Calculated properties

Crystal	Space group	System	Theory	Remark	Result
AlCu	C2/m, #12	native copper interstitial, non-split, open-site interstitial, lowest E<sub>f</sub> of those found, lattice angle β of 125°	PBEsol + dilute-defect thermodynamics with r²SCAN vibrations	not checked against measurements	log10 c<sub>eq</sub> (per lattice site) at 400 °C, stoichiometric composition -3.9; base-10 logarithm of the equilibrium number of defects per lattice site at 400 °C in off-stoichiometric material with 0.2 at.% excess aluminum -4.5; base-10 logarithm of the equilibrium number of defects per lattice site at 400 °C in off-stoichiometric material with 0.2 at.% excess copper -3.4
TiAl<sub>2</sub>	Cmmm, #65	titanium vacancy, axes labelled so that a is shorter than b	r²SCAN + dilute-defect thermodynamics with r²SCAN vibrations	this method missed its lab check on diffusion in compounds; uses lower magnetic states in which it wasn't relaxed	log10 c<sub>eq</sub> (per lattice site) at 400 °C, stoichiometric composition -10.5; base-10 logarithm of the equilibrium number of defects per lattice site at 400 °C in off-stoichiometric material with 0.2 at.% excess aluminum -6.7; base-10 logarithm of the equilibrium number of defects per lattice site at 400 °C in off-stoichiometric material with 0.2 at.% excess titanium -14.4
copper (Cu)	Fm-3m, #225	native copper interstitial, Cu-Cu dumbbell on the Cu site, approximately along ⟨100⟩	RPBE + dilute-defect thermodynamics with r²SCAN vibrations	not checked against measurements	base-10 logarithm of the equilibrium number of defects per lattice site at 400 °C -16.6
Zr3Al	Pm-3m	Zr on Al's site	PBEsol + dilute-defect thermodynamics with r²SCAN vibrations	not checked against measurements	log10 c<sub>eq</sub> (per lattice site) at 400 °C, stoichiometric composition -5.8; base-10 logarithm of the equilibrium number of defects per lattice site at 400 °C in off-stoichiometric material with 0.2 at.% excess aluminum -9.0; base-10 logarithm of the equilibrium number of defects per lattice site at 400 °C in off-stoichiometric material with 0.2 at.% excess zirconium -2.7
cobalt monosilicide (CoSi)	P2<sub>1</sub>3, #198	Si substituting for Co and paired with an Co self-interstitial, lowest-energy configuration found	PBEsol + dilute-defect thermodynamics with r²SCAN vibrations	not checked against measurements; the vibrations' electronic state is unsure	log10 c<sub>eq</sub> (per lattice site) at 400 °C, stoichiometric composition -43.7; base-10 logarithm of the equilibrium number of defects per lattice site at 400 °C in off-stoichiometric material with 0.2 at.% excess cobalt -47.3; base-10 logarithm of the equilibrium number of defects per lattice site at 400 °C in off-stoichiometric material with 0.2 at.% excess silicon -36.5
zirconium monosilicide (ZrSi)	Cmcm, #63	zirconium on the silicon site	RPBE + dilute-defect thermodynamics with r²SCAN vibrations	not checked against measurements	log10 c<sub>eq</sub> (per lattice site) at 400 °C, stoichiometric composition -34.6; base-10 logarithm of the equilibrium number of defects per lattice site at 400 °C in off-stoichiometric material with 0.2 at.% excess silicon -51.4; base-10 logarithm of the equilibrium number of defects per lattice site at 400 °C in off-stoichiometric material with 0.2 at.% excess zirconium -9.0
Zr2Si	I4/mcm	Si on Zr's site	r²SCAN + dilute-defect thermodynamics with r²SCAN vibrations	not checked against measurements; uses lower magnetic states in which it wasn't relaxed	log10 c<sub>eq</sub> (per lattice site) at 400 °C, stoichiometric composition -18.2; base-10 logarithm of the equilibrium number of defects per lattice site at 400 °C in off-stoichiometric material with 0.2 at.% excess silicon -2.7; base-10 logarithm of the equilibrium number of defects per lattice site at 400 °C in off-stoichiometric material with 0.2 at.% excess zirconium -38.9
cobalt disilicide (CoSi<sub>2</sub>)	Fm-3m, #225	native silicon interstitial, lowest-energy non-dumbbell interstitial found, in an open site	RPBE + dilute-defect thermodynamics with r²SCAN vibrations	not checked against measurements; the vibrations may not be converged with the k-points	log10 c<sub>eq</sub> (per lattice site) at 400 °C, stoichiometric composition -19.7; base-10 logarithm of the equilibrium number of defects per lattice site at 400 °C in off-stoichiometric material with 0.2 at.% excess cobalt -21.6; base-10 logarithm of the equilibrium number of defects per lattice site at 400 °C in off-stoichiometric material with 0.2 at.% excess silicon -18.4
Al<sub>3</sub>Ni<sub>2</sub>	P-3m1, #164	aluminum vacancy, Wyckoff site with 1 equivalent positions per conventional cell, oriented site-symmetry symbol -3m.	r²SCAN + dilute-defect thermodynamics with r²SCAN vibrations	this method missed its lab check on diffusion in compounds	log10 c<sub>eq</sub> (per lattice site) at 400 °C, stoichiometric composition -22.0; base-10 logarithm of the equilibrium number of defects per lattice site at 400 °C in off-stoichiometric material with 0.2 at.% excess aluminum -22.7; base-10 logarithm of the equilibrium number of defects per lattice site at 400 °C in off-stoichiometric material with 0.2 at.% excess nickel -20.8
copper dialuminide (CuAl<sub>2</sub>)	I4/mcm, #140	native aluminum interstitial, lowest-energy non-dumbbell interstitial found, in an open site	PBEsol + dilute-defect thermodynamics with r²SCAN vibrations	not checked against measurements	log10 c<sub>eq</sub> (per lattice site) at 400 °C, stoichiometric composition -14.6; base-10 logarithm of the equilibrium number of defects per lattice site at 400 °C in off-stoichiometric material with 0.2 at.% excess aluminum -13.9; base-10 logarithm of the equilibrium number of defects per lattice site at 400 °C in off-stoichiometric material with 0.2 at.% excess copper -15.2
Ru2Al3	I4/mmm	interstitial Al, Al-Al dumbbell on Al's site, oriented about ⟨010⟩	r²SCAN + dilute-defect thermodynamics with r²SCAN vibrations	not checked against measurements; uses lower magnetic states in which it wasn't relaxed	log10 c<sub>eq</sub> (per lattice site) at 400 °C, stoichiometric composition -37.2; base-10 logarithm of the equilibrium number of defects per lattice site at 400 °C in off-stoichiometric material with 0.2 at.% excess aluminum -32.6; base-10 logarithm of the equilibrium number of defects per lattice site at 400 °C in off-stoichiometric material with 0.2 at.% excess ruthenium -41.9
AlRe<sub>2</sub>	I4/mmm, #139	aluminum vacancy	RPBE + dilute-defect thermodynamics with r²SCAN vibrations	the same calculation in r2SCAN missed its lab check on diffusion in compounds	log10 c<sub>eq</sub> (per lattice site) at 400 °C, stoichiometric composition -19.3; base-10 logarithm of the equilibrium number of defects per lattice site at 400 °C in off-stoichiometric material with 0.2 at.% excess aluminum -23.8; base-10 logarithm of the equilibrium number of defects per lattice site at 400 °C in off-stoichiometric material with 0.2 at.% excess rhenium -14.7
NiSi2	Fm-3m	interstitial Si, in an open site, not as a dumbbell, lowest such form found	r²SCAN + dilute-defect thermodynamics with r²SCAN vibrations	not checked against measurements; which defect holds an off-stoichiometry is unsure	log10 c<sub>eq</sub> (per lattice site) at 400 °C, stoichiometric composition -25.8; base-10 logarithm of the equilibrium number of defects per lattice site at 400 °C in off-stoichiometric material with 0.2 at.% excess nickel -27.3; base-10 logarithm of the equilibrium number of defects per lattice site at 400 °C in off-stoichiometric material with 0.2 at.% excess silicon -24.6
Ru<sub>2</sub>Si	Pnma, #62	silicon vacancy	r²SCAN + dilute-defect thermodynamics with r²SCAN vibrations	this method missed its lab check on diffusion in compounds	log10 c<sub>eq</sub> (per lattice site) at 400 °C, stoichiometric composition -19.4; base-10 logarithm of the equilibrium number of defects per lattice site at 400 °C in off-stoichiometric material with 0.2 at.% excess ruthenium -16.2; base-10 logarithm of the equilibrium number of defects per lattice site at 400 °C in off-stoichiometric material with 0.2 at.% excess silicon -22.6
Al<sub>3</sub>Pt<sub>2</sub>	P-3m1, #164	aluminum vacancy, Wyckoff site with 1 equivalent positions per conventional cell, oriented site-symmetry symbol -3m.	r²SCAN + dilute-defect thermodynamics with r²SCAN vibrations	this method missed its lab check on diffusion in compounds	log10 c<sub>eq</sub> (per lattice site) at 400 °C, stoichiometric composition -13.4; base-10 logarithm of the equilibrium number of defects per lattice site at 400 °C in off-stoichiometric material with 0.2 at.% excess aluminum -17.7; base-10 logarithm of the equilibrium number of defects per lattice site at 400 °C in off-stoichiometric material with 0.2 at.% excess platinum -7.9
Al<sub>3</sub>Os<sub>2</sub>	I4/mmm, #139	Os substituting for Al and paired with an Al self-interstitial, lowest-energy configuration found	RPBE + dilute-defect thermodynamics with r²SCAN vibrations	not checked against measurements; uses lower magnetic states in which it wasn't relaxed	log10 c<sub>eq</sub> (per lattice site) at 400 °C, stoichiometric composition -43.8; base-10 logarithm of the equilibrium number of defects per lattice site at 400 °C in off-stoichiometric material with 0.2 at.% excess aluminum -48.4; base-10 logarithm of the equilibrium number of defects per lattice site at 400 °C in off-stoichiometric material with 0.2 at.% excess osmium -39.1
trimolybdenum silicide (Mo<sub>3</sub>Si)	Pm-3n, #223	Mo substituting for Si and paired with an Si self-interstitial, lowest-energy configuration found	r²SCAN + dilute-defect thermodynamics with r²SCAN vibrations	not checked against measurements	log10 c<sub>eq</sub> (per lattice site) at 400 °C, stoichiometric composition -51.1; base-10 logarithm of the equilibrium number of defects per lattice site at 400 °C in off-stoichiometric material with 0.2 at.% excess molybdenum -48.6; base-10 logarithm of the equilibrium number of defects per lattice site at 400 °C in off-stoichiometric material with 0.2 at.% excess silicon -53.6
TiSi2	Cmcm	interstitial Si, in an open site, not as a dumbbell, lowest such form found	r²SCAN + dilute-defect thermodynamics with r²SCAN vibrations	not checked against measurements	log10 c<sub>eq</sub> (per lattice site) at 400 °C, stoichiometric composition -29.1; base-10 logarithm of the equilibrium number of defects per lattice site at 400 °C in off-stoichiometric material with 0.2 at.% excess silicon -27.0; base-10 logarithm of the equilibrium number of defects per lattice site at 400 °C in off-stoichiometric material with 0.2 at.% excess titanium -33.4
trinickel silicide (Ni<sub>3</sub>Si)	Pm-3m, #221	nickel vacancy	PBEsol + dilute-defect thermodynamics with r²SCAN vibrations	the same calculation in r2SCAN missed its lab check on diffusion in compounds; uses lower magnetic states in which it wasn't relaxed	log10 c<sub>eq</sub> (per lattice site) at 400 °C, stoichiometric composition -11.3; base-10 logarithm of the equilibrium number of defects per lattice site at 400 °C in off-stoichiometric material with 0.2 at.% excess nickel -12.8; base-10 logarithm of the equilibrium number of defects per lattice site at 400 °C in off-stoichiometric material with 0.2 at.% excess silicon -9.9
pentatitanium trisilicide (Ti<sub>5</sub>Si<sub>3</sub>)	P6<sub>3</sub>/mcm, #193	native silicon interstitial, lowest-energy non-dumbbell interstitial found, in an open site	r²SCAN + dilute-defect thermodynamics with r²SCAN vibrations	not checked against measurements; uses lower magnetic states in which it wasn't relaxed	log10 c<sub>eq</sub> (per lattice site) at 400 °C, stoichiometric composition -11.7; base-10 logarithm of the equilibrium number of defects per lattice site at 400 °C in off-stoichiometric material with 0.2 at.% excess silicon -2.5; base-10 logarithm of the equilibrium number of defects per lattice site at 400 °C in off-stoichiometric material with 0.2 at.% excess titanium -17.5
diplatinum silicide (Pt<sub>2</sub>Si)	I4/mmm, #139	silicon on the platinum site	r²SCAN + dilute-defect thermodynamics with r²SCAN vibrations	not checked against measurements	log10 c<sub>eq</sub> (per lattice site) at 400 °C, stoichiometric composition -20.7; base-10 logarithm of the equilibrium number of defects per lattice site at 400 °C in off-stoichiometric material with 0.2 at.% excess platinum -30.9; base-10 logarithm of the equilibrium number of defects per lattice site at 400 °C in off-stoichiometric material with 0.2 at.% excess silicon -2.8
AlMo<sub>3</sub>	Pm-3n, #223	native aluminum interstitial, Al-Mo dumbbell on the Mo site, approximately along ⟨011⟩	RPBE + dilute-defect thermodynamics with r²SCAN vibrations	not checked against measurements	log10 c<sub>eq</sub> (per lattice site) at 400 °C, stoichiometric composition -44.2; base-10 logarithm of the equilibrium number of defects per lattice site at 400 °C in off-stoichiometric material with 0.2 at.% excess aluminum -39.9; base-10 logarithm of the equilibrium number of defects per lattice site at 400 °C in off-stoichiometric material with 0.2 at.% excess molybdenum -48.5
niobium trialuminide (Al<sub>3</sub>Nb)	I4/mmm, #139	niobium on the aluminum site, D0_22 phase, 2-fold Wyckoff position with site symmetry 4/mmm	r²SCAN + dilute-defect thermodynamics with r²SCAN vibrations	not checked against measurements	log10 c<sub>eq</sub> (per lattice site) at 400 °C, stoichiometric composition -13.5; base-10 logarithm of the equilibrium number of defects per lattice site at 400 °C in off-stoichiometric material with 0.2 at.% excess aluminum -27.9; base-10 logarithm of the equilibrium number of defects per lattice site at 400 °C in off-stoichiometric material with 0.2 at.% excess niobium -2.7
NiAl<sub>3</sub>	Pnma, #62	Al substituting for Ni and paired with an Ni self-interstitial, lowest-energy configuration found	RPBE + dilute-defect thermodynamics with r²SCAN vibrations	not checked against measurements	log10 c<sub>eq</sub> (per lattice site) at 400 °C, stoichiometric composition -12.7; base-10 logarithm of the equilibrium number of defects per lattice site at 400 °C in off-stoichiometric material with 0.2 at.% excess aluminum -11.4; base-10 logarithm of the equilibrium number of defects per lattice site at 400 °C in off-stoichiometric material with 0.2 at.% excess nickel -13.8
osmium monosilicide (OsSi)	Pm-3m, #221	osmium vacancy	RPBE + dilute-defect thermodynamics with r²SCAN vibrations	the same calculation in r2SCAN missed its lab check on diffusion in compounds; uses lower magnetic states in which it wasn't relaxed	log10 c<sub>eq</sub> (per lattice site) at 400 °C, stoichiometric composition -7.1; base-10 logarithm of the equilibrium number of defects per lattice site at 400 °C in off-stoichiometric material with 0.2 at.% excess osmium -11.7; base-10 logarithm of the equilibrium number of defects per lattice site at 400 °C in off-stoichiometric material with 0.2 at.% excess silicon -2.4
tantalum trialuminide (Al<sub>3</sub>Ta)	I4/mmm, #139	tantalum vacancy, tetragonal D0_22-ordered, space group I4/mmm (No. 139)	RPBE + dilute-defect thermodynamics with r²SCAN vibrations	the same calculation in r2SCAN missed its lab check on diffusion in compounds	log10 c<sub>eq</sub> (per lattice site) at 400 °C, stoichiometric composition -8.1; base-10 logarithm of the equilibrium number of defects per lattice site at 400 °C in off-stoichiometric material with 0.2 at.% excess aluminum -2.6; base-10 logarithm of the equilibrium number of defects per lattice site at 400 °C in off-stoichiometric material with 0.2 at.% excess tantalum -12.3
rhodium silicide (RhSi)	P2<sub>1</sub>3, #198	rhodium vacancy	RPBE + dilute-defect thermodynamics with r²SCAN vibrations	the same calculation in r2SCAN missed its lab check on diffusion in compounds	log10 c<sub>eq</sub> (per lattice site) at 400 °C, stoichiometric composition -7.0; base-10 logarithm of the equilibrium number of defects per lattice site at 400 °C in off-stoichiometric material with 0.2 at.% excess rhodium -11.5; base-10 logarithm of the equilibrium number of defects per lattice site at 400 °C in off-stoichiometric material with 0.2 at.% excess silicon -2.4
platinum dialuminide (PtAl<sub>2</sub>)	Fm-3m, #225	aluminum vacancy	r²SCAN + dilute-defect thermodynamics with r²SCAN vibrations	this method missed its lab check on diffusion in compounds	log10 c<sub>eq</sub> (per lattice site) at 400 °C, stoichiometric composition -15.1; base-10 logarithm of the equilibrium number of defects per lattice site at 400 °C in off-stoichiometric material with 0.2 at.% excess aluminum -17.3; base-10 logarithm of the equilibrium number of defects per lattice site at 400 °C in off-stoichiometric material with 0.2 at.% excess platinum -14.0
Al2La	Fd-3m	Al on La's site	PBEsol + dilute-defect thermodynamics with r²SCAN vibrations	not checked against measurements	log10 c<sub>eq</sub> (per lattice site) at 400 °C, stoichiometric composition -11.2; base-10 logarithm of the equilibrium number of defects per lattice site at 400 °C in off-stoichiometric material with 0.2 at.% excess aluminum -2.7; base-10 logarithm of the equilibrium number of defects per lattice site at 400 °C in off-stoichiometric material with 0.2 at.% excess lanthanum -21.4
ruthenium metal (Ru)	P6<sub>3</sub>/mmc, #194	monovacancy	r²SCAN + dilute-defect thermodynamics with r²SCAN vibrations	this method missed its lab check on diffusion in compounds, but not in pure metals	base-10 logarithm of the equilibrium number of defects per lattice site at 400 °C -20.3
AlAu	P2<sub>1</sub>/m, #11	gold vacancy, β = 92° cell setting, Wyckoff site with 2 equivalent positions per conventional cell, site symmetry m, lowest among such forms found	r²SCAN + dilute-defect thermodynamics with r²SCAN vibrations	this method missed its lab check on diffusion in compounds	log10 c<sub>eq</sub> (per lattice site) at 400 °C, stoichiometric composition -6.0; base-10 logarithm of the equilibrium number of defects per lattice site at 400 °C in off-stoichiometric material with 0.2 at.% excess aluminum -4.2; base-10 logarithm of the equilibrium number of defects per lattice site at 400 °C in off-stoichiometric material with 0.2 at.% excess gold -8.4
AlPt	P2<sub>1</sub>3, #198	aluminum on the platinum site	r²SCAN + dilute-defect thermodynamics with r²SCAN vibrations	not checked against measurements	log10 c<sub>eq</sub> (per lattice site) at 400 °C, stoichiometric composition -16.1; base-10 logarithm of the equilibrium number of defects per lattice site at 400 °C in off-stoichiometric material with 0.2 at.% excess aluminum -2.7; base-10 logarithm of the equilibrium number of defects per lattice site at 400 °C in off-stoichiometric material with 0.2 at.% excess platinum -24.7